DFT results

chalcopyrite MgSiN₂, -2.4% biaxial strain parallel to (001) / r2SCAN+D4 / volume 10 Å³/atom
tetragonal C2 Hf1 Nb1 (P4/mmm, #123), +0.8% biaxial strain parallel to (100) / PET-MAD-S 1.6 (machine-learned potential) / volume 12 Å³/atom
monoclinic ordered SbP₀.₅As₁.₅Ga (Pm, #6) / DFT (PBEsol) (remark: without LO-TO splitting) / highest phonon wavenumber at q = 0 (without LO–TO splitting) 368 cm^-1
trigonal ordered AlTe₀.₂₅Se₀.₂₅S₀.₅ (P3m1, #156), +1% biaxial strain parallel to (0001) / PBE+D3(BJ) / volume 25 Å³/atom